First-principles data

Compound, System, Theory, Remark, Result
(-111) face of monoclinic-phase HfO2 hydroxylated to 2.3 terminal and 2.3 bridging OH nm⁻² with 2.3 coadsorbed H2O nm⁻², "Si atom (in Cl4Si2; bonded to 3 Cl and Si) of reacted Si2Cl6 (split into Cl4Si2 (on O) and 2 × Cl (on Hf)), coverage 0.76 per nm²", r²SCAN+rVV10, other products may be lower, d_min(Si–Cl) 2.04 angstrom; largest bond length d(Si–Cl) 2.08 angstrom; interatomic distance between bonded Si atoms 2.37 angstrom; z − z(top heavy atom of the adsorbate-free surface) 1.7 angstrom
Si(100)-(2×1) with one NH2 and one H coadsorbed on each dimer in a non-alternating arrangement along the row, "Si atom (bonded to 3 Cl and Si, and to N of the surface) of intact adsorbed Si2Cl6, coverage 0.85 per nm²", r²SCAN+rVV10, -, d_min(Si–Cl) 2.12 angstrom; largest bond length d(Si–Cl) 2.13 angstrom; interatomic distance between bonded Si atoms 2.36 angstrom; Si–N bond length to the surface 1.95 angstrom; z − z(top heavy atom of the adsorbate-free surface) 1.5 angstrom